Computed values

- 3R-NbS2 (No. 160), 2D sheet, 2 layers: LDA (VWN) DOS near EF (about ±0.2 eV) 0.846 states/eV per atom
- In3P2Sb (No. 156), (11-20) surface, 6.5 Å film: hybrid DFT (HSE06) calculated bandgap energy 1.0 eV
- HfCuGe (I4/mmm): revPBE DOS near EF (about ±0.2 eV) 0.268 states/eV per atom
- Cu2InAlO4 (P-1), Ge substituting for Al, 1 in 4: DFT (PBE) a-axis lattice constant 3.113 Å, lattice parameter b 5.549 Å, c 6.069 Å, doped-site bond distance d_avg, averaged over the 6 nearest neighbours 2.001 Å, relative change in volume per atom 2.300 %
- Ga3NAs2 (I-4m2), (100) surface, 7.6 Å film: PET-OMat-S (machine-learned potential) surface energy per unit area 0.5 J m⁻²
- η-Sn4Au (No. 68), (001) surface, 9.8 Å film: SevenNet-0 (machine-learned potential) surface energy per unit area 0.2 J m⁻²
- WMo2Se3Te3 (No. 8): MS2 (remark: doubtful: it includes the strain energy of another functional's geometry) mixing energy relative to MoSeTe and WSeTe in the R3m structure -2.069 meV/atom
- BiInSe3 (C2/m), sheet, 2 layers: PBE+D3(BJ) energy of cleavage 0.4 J m⁻²
- Ni2SbAs (No. 187), (11-20) surface, 7.5 Å film: DFT (r2SCAN) DOS near EF (about ±0.2 eV) 0.549 states/eV per atom
- rutile GeO2 (No. 136), (001) surface, 5.8 Å film: DFT (PBEsol) electron affinity 5.9 eV
- Li2GeWO6 (R-3), (11-20) surface, 10.1 Å film: PET-OMAD-S (machine-learned potential) surface energy per unit area 1.1 J m⁻²
- L12 PdNi3: DFT (PBE) DOS near EF (about ±0.4 eV) 1.464 states/eV per atom, spin polarization ratio near the Fermi energy -67.04 %, maximum spin magnetic moment on a single atom 0.759 μB